Calculations on a surface O atom (bonded to H and 2 Al; donating an H bond to O; 2.5 Å below the adsorbate-free surface's top heavy atom) beside intact adsorbed SiH3Cl on am-Al2O3 with a surface OH concentration of 7.2 per nm² (adsorbate coverage of 0.90 per nm²) with HSE06 ΔSCF on r2SCAN+rVV10 geometries (remark: its lab check passed, but had no case like this; one small patch, and a learned potential made the glass; the surface is metastable, as it has a lower form; a bond of the surface opens) yield an O 1s binding energy (referenced to the vacuum level of the adsorbate-free surface, calibrated to one measured line) of 537.92 eV and a ΔBE(O 1s) vs. the substrate peak of 1.93 eV.
Calculations on an O atom (in C9H23Al2O2; bonded to C and 2 Al; one of 2 alike) of the adsorbed product of the step O-SiMe3* + [AlMe2(OiPr)]2 → O-Al2Me3(OiPr)2* + SiMe4 (earlier: SiMe3(NMe2) binds at O-H and loses NMe2 as HNMe2) on α-cristobalite SiO2(101) with 4.9 single silanols per nm² (coverage 0.61 per nm²) with r2SCAN ΔSCF on r2SCAN+rVV10 geometries (remark: its lab check passed, but had no case like this; the product may have lower forms) yield an O 1s binding energy (referenced to the vacuum level of the adsorbate-free surface, calibrated to one measured line) of 537.91 eV, a ΔBE(O 1s) vs. the substrate peak of -0.06 eV, an O 1s initial-state shift vs. the substrate line of 0.14 eV and a final-state contribution to the O 1s core-level shift relative to the substrate peak of -0.20 eV.
With PBEsol ΔSCF on r2SCAN+rVV10 geometries, we obtain for a surface O atom (bonded to 2 Hf, and to Sn of the adsorbate; 0.6 Å below the adsorbate-free surface's top heavy atom; one of 2 alike) beside the adsorbed product of the step O-H* + Sn(NMe2)4 → O-Sn(NMe2)3* + HNMe2 on hydroxylated (001) surface of monoclinic HfO2 with 7.6 bridging OH groups per nm² (adsorbate coverage of 0.95 per nm²) (remark: its lab check passed, but had no case like this; the product may have lower forms) an O 1s binding energy (referenced to the vacuum level of the adsorbate-free surface, calibrated to one measured line) of 535.01 eV and a ΔBE(O 1s) vs. the substrate peak of -0.39 eV.
Calculations on an O atom (bonded to C, and to Ga of the surface) of intact adsorbed HCOOH on am-InGaZnO4 with a surface OH concentration of 6.9 per nm² (adsorbate coverage of 0.86 per nm²) with PBEsol ΔSCF on r2SCAN+rVV10 geometries (remark: its lab check passed, but had no case like this; one small patch, and a learned potential made the glass; the surface is metastable, as it has a lower form) yield an O 1s binding energy (referenced to the vacuum level of the adsorbate-free surface, calibrated to one measured line) of 537.25 eV and a ΔBE(O 1s) vs. the substrate peak of 2.60 eV.
Calculations on an O atom (bonded to H and C, and to Ru of the surface) of intact adsorbed BuOH on bare Ru(0001) (coverage 0.99 per nm²) with PBEsol ΔSCF on r2SCAN+rVV10 geometries (remark: its lab check passed, but had no case like this) yield a binding energy of the O 1s photoemission line (zero at the Fermi level, calibrated using one measured line) of 532.93 eV.